Calculated properties

(2×1)-reconstructed Si0.5Ge0.5(100) surface with one H bonded to each dimer atom and 0.8 HCl per nm² added afterward, recoil ejection of SiCl from the surface, SiCl launched outward along the surface normal as a whole with 8.763 eV, one trajectory, 1 Si-Si and 2 Si-Ge bonds to the substrate, Si 1.93 Å under the highest atom, 1.22 nm² surface cell, 0 K by r²SCAN molecular dynamics → normal component of the SiCl kinetic energy after 118.64 fs 1.02 eV, normal component of the SiCl kinetic energy after 147.24 fs 0.80 eV, normal component of the SiCl kinetic energy after 182.44 fs 0.67 eV